Computed values

We ran PBE+D3(BJ) on hexagonal TiSSe [P-6m2, #187] and found that its a-axis length is 3.377 Å, its cell length c is 11.95 Å, its theoretical density is 4.472 g/cm3 and its mean nearest-neighbour (NN) spacing is 2.495 Å.

When rhombohedral Al3GaCdZnO8 [R3m, #160] (+0.75% (0001) biaxial strain) is calculated with DFT (PBEsol) (remark: doubtful), the hole effective mass mh* harmonically averaged over directions is 1.657 m_0.

When B2 FeCo is calculated with DFT (PBEsol), the net magnetization is 2.24 μB per atom. As measured, it has a saturation moment per atom of 2.42 μB (ordered alloy).

When Cr6Fe11C5 [C2/m] is calculated with DFT (PBE), the average volume per atom is 9.5 Å3/atom.